r2SCAN+rVV10 run on pyrite-type CdSe2 finished: E_f = -0.47 eV per atom
G0W0 with spin-orbit coupling run on Bi4PbSi5O18 in Pm, monoclinic finished: calculated band gap = 4.15 eV
r²SCAN run on Er2Pt2O7 in Fd-3m (remark: 4f moments left out) finished: net magnetization = 0.00 μB/atom
r²SCAN run on KNi16Be12HgSe4 in P4/mmm finished: volumetric mass density = 6.40 g/cm^3, formation energy with respect to competing phases = 43 meV per atom, cohesive energy per atom = 4.31 eV per atom, DOS at E_F = 0.34 per eV per atom
HSE06 run on AlScLu2O6 in P2_1/c, monoclinic (remark: without LO-TO splitting) finished: ω_max(Γ) = 699 cm⁻¹
r2SCAN+rVV10 run on alpha-As2Te3 in C2/m finished: rigidity modulus = 18 GPa, elastic modulus = 45 GPa
r²SCAN run on PtNi5Mg3 in P6_322, hexagonal (remark: the magnetic order is undecided) finished: net magnetization = 0.16 μB/atom
r²SCAN run on In3Ir in Cmcm, orthorhombic, H interstitial defect (H(i)) finished: binding energy of a single interstitial H atom = -0.29 eV, relaxation volume of one H interstitial = 6.1 Å³, change in total magnetic moment of the cell on adding one H atom = 0.00 Bohr magnetons
r2SCAN+rVV10 run on 1T-vanadium diselenide finished: maximum local magnetic moment = 1.24 Bohr magnetons, volume magnetization μ_0M = 0.21 T, spin polarization ratio at the Fermi energy (absolute value) = 79 %, energy by which FM order is favored over the best competing order = 4 meV per magnetic atom
r2SCAN+U+rVV10 run on Cr3Fe2O12 in Pbcn, orthorhombic finished: volumetric mass density = 3.16 g/cm^3
GGA-PBEsol run on Ta3VC4 in Pm-3m finished: bulk modulus B = 337 GPa
r2SCAN+rVV10 run on KNa3Li2Sb2 in R-3m, (01-15) surface finished: E_surf = 0.41 J/m²
r²SCAN run on Zr2HfO6 in Pca2_1, orthorhombic finished: bulk modulus B = 210 GPa
r²SCAN run on AlNiMn2 in F-43m, cubic finished: volumetric mass density = 6.31 g/cm^3, formation energy with respect to competing phases = 32 meV per atom, cohesive energy per atom = 3.99 eV per atom, DOS at E_F = 0.49 per eV per atom
r2SCAN+rVV10 run on SnGdI8O23Cl in P1, triclinic finished: average volume per atom = 16.4 Å^3/atom
HSE06 run on BiCuO2 in P21/m finished: calculated E_g (direct) = 2.17 eV
r²SCAN run on antifluorite magnesium stannide in Fm-3m, cubic, H interstitial defect (H(i)) finished: relaxation volume of one H interstitial = 10.8 Å³, change in total magnetic moment of the cell on adding one H atom = 0.00 Bohr magnetons
r²SCAN run on barium zinc germanate in P1, triclinic finished: calculated E_g (direct) = 3.65 eV
r2SCAN+rVV10 run on C5H6O2N2 in Ibam finished: E_f = -0.38 eV per atom
r²SCAN run on (10-2)-oriented beta-sulphur trioxide surface finished: E_vac − E_VBM = 9.86 eV
r2SCAN with independent particles and HSE06's gap, at long wavelengths run on silver antimonate in Pmma, orthorhombic, gap: HSE06, wavelength: 589, thickness: 500 finished: static refractive index in the independent-particle approximation = 2.06, static birefringence Δn (IPA) = 0.031
r2SCAN+rVV10 run on PtTe8 in C2/m finished: net magnetization = 0.00 μB/atom
r²SCAN run on calcium strontium orthosilicate in P2_1/c, monoclinic finished: net magnetization = 0.00 μB/atom
r²SCAN run on Sm18Si4As17 in P3m1, trigonal (remark: 4f moments left out) finished: net magnetization = 0.00 μB/atom
r²SCAN run on Mo2VS4 in C2/m, monoclinic finished: rigidity modulus = 70 GPa, elastic modulus = 169 GPa
the study of adsorption in HSE06+D4 (starting from r2SCAN's structures) run on CuMgGaSe3 in Cc, (010) surface, slab: large finished: HSE06-D4 adsorption energy of CO = -0.63 eV
r2SCAN+U run on (100)-oriented Ta2Pt2Cu3O12 surface in Pn-3, cubic (remark: may be polar) finished: E_surf = 1.53 J/m²
r²SCAN run on Ti4CaSiN3 in Pmma, orthorhombic finished: rigidity modulus = 46 GPa, elastic modulus = 121 GPa
r²SCAN run on NbMg2N3 in P2_1/c, monoclinic finished: net magnetization = 0.00 μB/atom
r2SCAN (on a learned potential's structures, which DFT didn't relax again where its forces were small, with any size correction from that potential's own relaxations) run on Si24O50 in R3m, rhombohedral (remark: here with no correction for the supercell's size) finished: interstitial Cu migration barrier along the lowest-energy path = 1.83 eV
r2SCAN+rVV10 run on PrRbSe4 in P4/nbm, tetragonal (remark: 4f moments left out) finished: net magnetization = 0.00 μB/atom
r²SCAN run on Pt3Mn2ThSb3 in Imm2, orthorhombic finished: E_f = -0.74 eV per atom